Calculated properties

Measurements on undoped TaLiO3 (R3c) find a band gap of 4.8 eV. When substitutional N on the O site in ferroelectric TaLiO3 (dopant: N, 16.7%) is calculated with DFT-r2SCAN, the computed widest gap near the Fermi level is 1.359 eV and the computed gap between filled and empty levels is 0.555 eV.